First-principles data

The band of the Si-O stretch of O bonded to La and Si (the lower in wavenumber of 2 such; one mode per cell) at the reacting site after the step La-O-H* + Hf(NMe2)4 → La-O-Hf(NMe2)3* + HNMe2 (earlier: LaCp3 binds at O-H and loses Cp as CpH, then H2O replaces the grafted group's Cp with OH, releasing CpH (twice)) on hydroxylated α-cristobalite SiO₂(101) (single silanols, 4.9 OH/nm²) (lateral cell size 1.6 nm²) was studied in rev-vdW-DF2 (remark: not checked against measurements; other bonds also changed, which the equation doesn't show; the product may have lower forms), where its infrared intensity (per cell, field normal to the surface) equals 8.5 km/mol.